Calculated properties

compound & symmetry & case & functional & theoretical band gap [eV] \\
\hline
SnGeBi$_4$Te$_8$ & - & 2D slab & HSE06@PBE & 1.02 \\
tetragonal ZrHfO$_4$ & No. 115 & - & GW (G₀W₀@PBE) & 5.83 \\
zinc-blende hafnium carbide & - & - & optB88-vdW & 0.31 \\
monoclinic RuRh & No. 12 & - & SCAN & 0.00 \\